Calculated properties

Hf-N cleavage by aqueous OH⁻ etchant on surface-oxidized Hf nitride (surface cluster model Hf(OH)3-NH2), reactants plus 3 explicit H2O, etchant conc. 1 M, hydrolysis route by ωB97M-V/SMD//B3LYP-D4 (remark: this method missed its lab check; includes the metal's uptake of water; the metal may hold too few waters) -> electronic energy of the reactant complex relative to the isolated reactants -228.6 kJ/mol, relative electronic energy of the Hf–N cleavage transition state (separated reactants as zero) -188.0 kJ/mol, electronic energy of the post-reaction complex with respect to the separated reactants -214.3 kJ/mol
β-Ga2O3, (O_{i}–Zr_{Ga}) defect complex, global-minimum configuration found for each charge state by HSE (remark: the pair may not be bound; not checked against measurements) -> ΔV_rel (q = +2, EF = EV) 16.0 Å3, ΔV_rel (q = +2, EF = EC) 30.9 Å3
α-Al2O3, (Mg_{Al}–Ca_{Al}) defect complex, global-minimum configuration found for each charge state by DD-r²SCAN (remark: not checked against measurements) -> acceptor ionization energy (-/0) 2.14 eV, ∂(ε(0/-1) − E_VBM)/∂P -9 meV/GPa, pressure coefficient of the (0/-1) transition level relative to the conduction band, as depth below the CBM 59 meV/GPa
amorphous phase of In-Ga-Zn-O with 1:1:2 cation stoichiometry, In atom (bonded to 5 O; 2.83 Å from the defect) at interstitial H (charge +1; as a hydroxyl; nearest metals Ga at 2.5 Å, Zn at 2.6 Å, Ga at 2.7 Å, In at 2.7 Å and In at 2.8 Å) by HSE06 on r²SCAN geometries (remark: such values missed their lab check, which had only other elements; a learned potential made the glass; includes a lasting rearrangement of the glass) -> indium-115 quadrupolar coupling C_Q 236 MHz
aqueous-phase scission of the silicon–nitrogen bond in Si(CH3)(OH)2-NHSiH3 (a molecular model for SiCN) by the H2F3⁻ ion, 3 added explicit waters, c(etchant) = 1 mol/L, associative path instead of the lowest path located by r²SCAN-D4/SMD//B3LYP-D4 (remark: this method missed its lab check; ωB97M-V's Si-N barriers are far below those from measured etch rates) -> ΔG‡ at 25 °C (maximum rise in G from the reactants or any prior minimum) 51.7 kJ/mol
gas-phase conversion of Zr(NH2)2Cl2 to Zr(NH2)3Cl via protonolysis by NH3 with release of HCl by PW6B95-D3(BJ)//ωB97X-D3(BJ) (remark: the same calculation in ωB97M-V missed its lab check on transition metals' reaction enthalpies) -> ΔrH(298 K) 97.7 kJ/mol
wurtzite GaN (space group P63mc), (V_{Ga}–Ge_{Ga}) defect complex, M_tot = 1 μ_B at q = -1, M_tot = 0 μ_B at q = -2 by r²SCAN (remark: such barriers missed their lab check, and real ones can be far lower) -> classical electron trapping barrier from configuration-coordinate potential energy curves, defect charge -1 before capture 0.07 eV, nonradiative electron capture barrier in the Marcus approximation, charge state -1 before capture 0.15 eV, Eb (Marcus), hole capture, q = -2 0.56 eV
HfSiO4 on (001) silicon, O vacancy (charge 0; 2.8 Å into the amorphous HfSiO4 from the interface; nearest its centre are O at 1.2 Å, Hf at 2.0 Å and O at 2.7 Å) in a stack by PBEsol on HSE06 geometries (remark: atoms' shifts narrowly missed their lab check; one small model of the interface; includes a wider rearrangement of the stack; atoms move off their sites) -> defect-induced initial-state O 1s core-level shift for one atom 1.2 Å from the defect center -0.52 eV, defect-induced initial-state Hf 4f core-level shift for one atom 2.0 Å from the defect center -0.24 eV, initial-state contribution to the defect-induced O 1s binding-energy shift ΔEB of an individual atom 2.7 Å from the defect center (algebraically lower of 2 distinct shifts at that distance) -0.23 eV, defect-induced ΔEB(O 1s) (initial state, one atom 2.7 Å from the defect center, higher of 2 distinct values there) -0.01 eV, defect-induced initial-state Hf 4f core-level shift for one atom 3.0 Å from the defect center -0.84 eV, defect-induced initial-state O 1s core-level shift for one atom 3.0 Å from the defect center 0.09 eV
titanium carbide TiC (space group Fm-3m), vacancy-mediated migration of Cd, substituting for Ti, as a complex with a vacant Ti site by optB86b-vdW on r²SCAN geometries (remark: not checked against measurements) -> solute–vacancy binding enthalpy at 0 K (positive when the pair is bound) 2.72 eV
reaction Rh(MeCp)(chd)* → Rh(MeCp)* + chd* on Rh(100), chd: 1,3-cyclohexadiene by RPBE//rev-vdW-DF2 (remark: an adsorbed state has a lower form, perhaps behind a barrier; the path may rise further; only an estimate, as no saddle converged; the reactant is unbound in this method, so this means little) -> Ea from the adsorbed reactant 1.08 eV
MgO (space group Fm-3m), B on Mg's site next to Ti on Mg's site, charge 0, spin 3/2, about C1 symmetry, nucleus: O with 1 B at 1.54 Å and 5 Mg at 2.08 to 2.37 Å, 3.49 Å from the atom with the most spin by HSE (remark: a state with opposed spins is lower; the ground state is unsure) -> isotropic ¹⁷O HFCC -21.8 MHz, anisotropic ¹⁷O hyperfine coupling constant b (A∥ = a + 2b) -1.96 MHz, quadrupolar coupling constant χ of oxygen-17 -4.29 MHz, η_EFG 0.04, atomic spin population (Voronoi partitioning) 0.045 electrons, local s-channel spin population (PAW-sphere projection) 0.007 electrons
aqueous oxidation of the Si-Sb bond of Si(OH)3-SbH2 (a cluster model of antimony-doped silicon) by HO2⁻, 3 additional explicit water molecules, 1 M etchant, stepwise oxidation by ωB97M-V/SMD//B3LYP-D4 (remark: this method missed its lab check; the change with temperature is unreliable) -> ΔG‡ at 80 °C (maximum rise in G from the reactants or any prior minimum) 37.4 kJ/mol, log10 of the Eyring rate constant per bond (s⁻¹) at 80 °C and 1 M etchant 7.3
zirconium boride ZrB2 (space group P6/mmm), point defect C_{i}, minimum-energy position, CN = 2 (C–B), via dissociation of CH4 into dissolved C and free H2 by r²SCAN (remark: not checked against measurements) -> solution energy without ZPE correction 5.83 eV, solution energy E_sol including zero-point energy 5.32 eV
monoclinic HfO2 (space group P21/c), (Sc_{Hf}–N_{O}) defect complex, charge +1, spin 1/2, on the O site with 3 Hf at a mean 2.08 Å, about C1 symmetry, nucleus: Hf with 7 O at 2.03 to 2.25 Å, 3.09 Å from the atom with the most spin by HSE (remark: the isotropic part lacks core polarization) -> isotropic hyperfine coupling constant of ¹⁷⁷Hf 25.8 MHz, ¹⁷⁷Hf anisotropic hyperfine parameter b (A∥ = a + 2b) 2.48 MHz
gas-phase reaction Ir(C5Me5)(chd) → Ir(C5Me5) + chd, chd: 1,3-cyclohexadiene by a collision-limit estimate on ωB97M(2)//PBE0-D3(BJ) (remark: not checked against measurements) -> common logarithm of an upper bound on the high-pressure-limit rate constant in s⁻¹ at 200 °C -32.7, common logarithm of an upper bound on the high-pressure-limit rate constant in s⁻¹ at 300 °C -23.3, common logarithm of an upper bound on the high-pressure-limit rate constant in s⁻¹ at 400 °C -16.7
OsAl (space group Pm-3m), Co migration by the vacancy mechanism, on Os's site, paired with a vacancy of Os by PBEsol on r²SCAN geometries (remark: not checked against measurements) -> solute–vacancy binding enthalpy at 0 K (positive when the pair is bound) 0.06 eV
amorphous phase of In-Ga-Zn-O with 1:3:6 cation stoichiometry, O atom (bonded to 2 Ga and 1 Zn; 2.86 Å from the defect) at an O vacancy holding two H (charge 0; as two H on metals; the missing O was bonded to 1 Ga and 3 Zn; nearest metals Ga at 1.6 Å, Zn at 2.1 Å, Zn at 2.2 Å, Zn at 2.7 Å and Zn at 3.4 Å) by r²SCAN (remark: not checked against measurements; a learned potential made the glass; with the core hole its sign may differ) -> O 1s binding energy shift without final-state effects, relative to the O average in the defect-free film -0.02 eV, O 1s binding energy shift in the initial-state approximation, relative to the same atom without the defect 0.13 eV
α-cristobalite SiO2(101) with a single-silanol density of 4.9 nm⁻², band of the bend of OH bonded to Si (mixed with the motion of the slab's own bonds; Si-O stretch of OH bonded to Si; the lower in wavenumber of 2 such; 2 modes per cell) at the reacting site before the step O-HfCl3* + O → O-HfOCl2* + Cl (earlier: HfCl4 binds at O-H and loses Cl as HCl), computational cell 1.6 nm² in area by GGA-PBEsol (remark: not checked against measurements; less sure, as it couples to atoms that were held; rough, from few k-points) -> in-plane IR intensity per cell (x + y) 370 km/mol
gaseous Ti(OiPr)3, name: triisopropoxotitanium by G0W0@ωB97X-D3(BJ)//ωB97X-D3(BJ) (remark: not checked against measurements) -> electron binding energy of occupied level 7, numbered downward from the highest with degenerate levels taken together 12.9 eV, electron binding energy of occupied level 8, numbered downward from the highest with degenerate levels taken together 13.3 eV, electron binding energy of occupied level 9, numbered downward from the highest with degenerate levels taken together 13.7 eV, electron binding energy of occupied level 10, numbered downward from the highest with degenerate levels taken together 13.7 eV, electron binding energy of occupied level 11, numbered downward from the highest with degenerate levels taken together 14.7 eV, electron binding energy of occupied level 12, numbered downward from the highest with degenerate levels taken together 15.3 eV
hydroxylated wurtzite ZnO(10-10) (OH_t 3.0 nm⁻², OH_br 3.0 nm⁻², H2O 3.0 nm⁻²), surface O atom (bonded to 3 Zn, and to Zr of the adsorbate; 1.4 Å below the adsorbate-free surface's top heavy atom) beside the adsorbed product of the step O-H* + ZrCl4 → O-ZrCl3* + HCl, at a coverage of 0.75/nm² by r²SCAN on r²SCAN+rVV10 geometries (remark: the product may have lower forms) -> Q_Bader of O (ground state) -1.29 e, net Bader charge of the core-ionized oxygen atom, core-hole charge included -0.82 e
GaAs (space group F-43m) doped with 3.4×10²⁰ cm⁻³ Al occupying 1.56% of the Ga sublattice, neutral dopants arranged periodically, fixed undoped r2SCAN cell, without spin-orbit interaction by r²SCAN (remark: not checked against measurements) -> L-valley energy relative to the conduction band minimum in the undoped host 0.410 eV, shift of the L-point conduction band valley relative to EC after doping -0.008 eV
pristine (110) face of NiAl, ordered monolayer of the phosphonic acid C6H2F5O3P (R-PO(OH)2 → RPO3H* + ½ H2, R = pentafluorophenyl), molecules packed at 4.33 per nm², 2 to a cell by r²SCAN+rVV10 on rev-vdW-DF2 geometries (remark: this kind of calculation missed its lab check; such changes were mostly too negative) -> ΔWF upon coating -0.59 eV
In2O3 in the amorphous state, O atom (bonded to 4 In at 2.14 to 2.29 Å) (the lower in coupling of 2 such), quenched, defect-free, sample ID 5 by r²SCAN with semicore states (remark: such values missed their lab check; a learned potential made the glass) -> electric quadrupole coupling constant C_Q of the O-17 nucleus -0.53 MHz
AbC BcA-stacked PtSSe/PtS2 heterobilayer with PtSSe on top, ordered Se-Pt-S from the bottom, stacking listed bottom to top, anions in uppercase, layers strained to a common in-plane lattice constant by HSE06 on r²SCAN+rVV10 geometries (remark: not checked against measurements) -> valence band maximum at the Γ point with respect to the top-surface vacuum level -6.846 eV, layer-resolved VBM weight (layer 1, numbered bottom to top) 0.00 %, layer-resolved VBM weight (layer 2, numbered bottom to top) 100 %, energy of the conduction band bottom at 0.50 of the Γ-to-M distance, measured from the vacuum level above -5.143 eV, fraction of the CBM state localized on layer 1 from the bottom 84 %, fraction of the CBM state localized on layer 2 from the bottom 16 %
an intermediate of the gas-phase ligand exchange HfF4 + SnCl4 → HfClF3 + SnCl3F, singlet, with both the old and the new bonds by ωB97X-D3(BJ) -> Hf–F separation for the bond that undergoes scission in the reaction 1.99 Å, MBO(Hf–F) for the bond broken during the reaction 0.67, Sn–Cl separation for the bond that undergoes scission in the reaction 2.36 Å, MBO(Sn–Cl) for the bond broken during the reaction 0.79, r_Hf–Cl (bond formed during the reaction) 2.75 Å, Mayer bond order of the Hf–Cl bond formed in the reaction 0.31
one N2 molecule on free-standing monolayer h-BN with a ten-atom hole (two fused rings) whose 8 rim atoms each carry one H, the relaxed defect's two sides differ, and one is called the upper by rev-vdW-DF2 on r²SCAN+rVV10 geometries (remark: r2SCAN+rVV10 missed its lab check on the few such cases measured) -> adsorption energy (in its physisorption well on the upper side on the way in, negative if bound) -0.110 eV
HF-mediated Zr–O bond scission in the ZrO2 model cluster Zr(OH)3-OZr(OH)3 in water, no explicit water beyond the model, etchant concentration 1 mol·L⁻¹, initial binding of the new group at the metal by PBE0-D3(BJ)/SMD//B3LYP-D4 (remark: this method missed its lab check; the change with temperature is unreliable; the metal has fewer neighbors than in many solids, so may react far more easily than its film; the metal may hold too few waters; ωB97M-V's barriers on metals are below measured ones; forms with a further bridge, which can be much lower, were left out) -> log10 of the Eyring rate constant per bond (s⁻¹) at 80 °C and 1 M etchant 4.2
cubic Y2O3, (Si_{Y}–N_{O}) defect complex, charge +1, C1 symmetry, local vibrational mode: the 2nd highest of 5 by r²SCAN (remark: its lab check passed, but had no case like this) -> ω_harm 771 cm^-1, harmonic frequency with the defect's ²⁸Si replaced by ³⁰Si 763 cm^-1, harmonic wavenumber after ¹⁶O → ¹⁸O isotopic substitution of one oxygen atom 1.69 Å from the defect's silicon 750 cm^-1
m-Hf0.5Zr0.5O2 (111) slab in vacuum (P21/c, 6 cation layers), Hf and Zr in alternate planes, bare, doped with 2 N for O and 1 O vacancy per 49 Å² cell, dopants in the outermost cation layer by r²SCAN+rVV10 (remark: not checked against measurements) -> average number of cation neighbors of N 4, average nearest-neighbor bond length of N 2.135 Å, average Bader charge of N -1.69 e, min. N–N pair distance 3.71 Å, smallest separation between nitrogen and a vacant oxygen site 2.29 Å, bond-vector change averaged over bonds far from the dopants 0.01 Å
pristine Cu(111), one impact of a neutral 5 eV F atom, incidence ⊥ surface, two top-layer Cu atoms 0.71 and 1.90 Å off the incident axis, slab T = 0 K, depth from the top host atom (+ below, − above) by r²SCAN molecular dynamics (remark: one trajectory, not a mean) -> depth of the incident particle at 1.1 fs -2.76 Å, depth of the incident particle at 8.3 fs -2.13 Å, depth of the incident particle at 15.1 fs -1.50 Å, depth of the incident particle at 21 fs -1.08 Å, depth of the incident particle at 25.5 fs -1.02 Å, depth of the incident particle at 35 fs -1.17 Å
intermetallic Ni2Al3 (space group P-3m1), point defect Ir_{Ni}, chemical-potential range limited by precipitation of the pure elements or by vacancies forming spontaneously, without other compounds as competing phases by RPBE on r²SCAN geometries (remark: not checked against measurements) -> solution energy of Ir under Ni-rich conditions, relative to bulk Ir -0.46 eV, solution energy of Ir under Al-rich conditions, relative to bulk Ir -1.95 eV
a-Ta2O5 with OH coverage of 4.7 nm⁻², Cl atom (in AlCl; bonded to Al) of the adsorbed product of the step O-H* + O-AlMeCl* → (O)2AlCl* + CH4 (earlier: AlMe2Cl monomer binds at O-H and loses Me as CH4), at a coverage of 0.79/nm² by r²SCAN on r²SCAN+rVV10 geometries (remark: one small patch, and a learned potential made the glass; the surface is metastable, as it has a lower form; the product may have lower forms) -> Q_Bader of Cl (ground state) -0.81 e, net Bader charge of the core-ionized chlorine atom, core-hole charge included 0.04 e, adsorbate Bader electron gain in the core-hole state (overstates charge transfer) 0.15